With DFT-PBEsol, we obtain for GaAl5SbAs5 (P3m1) an elastic Debye temperature of 344.4 K.

With DFT-PBEsol, we obtain for IrPt2Pd (P4/mmm) an elastic Debye temperature of 300.6 K.

With DFT-PBEsol, we obtain for In4PAsSb2 (Amm2) an elastic Debye temperature of 220.7 K.

With DFT-PBEsol, we obtain for cotunnite-type SrH2 an elastic Debye temperature of 372.5 K.

Calculations on Hf4Nb4InGa (Cmmm) with DFT-PBEsol yield an elastic Debye temperature of 263.7 K.

With hybrid DFT (HSE06), we obtain for BaSrZrPdO6 (F-43m) an elastic Debye temperature of 552.4 K.

Calculations on LaTiAs2 (R-3m) with DFT-PBEsol yield an elastic Debye temperature of 331.5 K.

With DFT-PBEsol, we obtain for WMoRu4Cu2 (Amm2) an elastic Debye temperature of 411.0 K.

With optPBE-vdW, we obtain for MgZn5S4Se2 (P3m1) an elastic Debye temperature of 308.2 K.

Calculations on Hg2OTe (Cm) with MACE-MPA-0 (machine-learned potential) yield an elastic Debye temperature of 117.1 K.

With PET-OMAD-S+D3(BJ) (machine-learned potential), we obtain for CdMg4S2Te3 (Cm) an elastic Debye temperature of 204.8 K.

Calculations on Cu2InGaO4 (C2/m) with DFT-PBEsol yield an elastic Debye temperature of 396.4 K.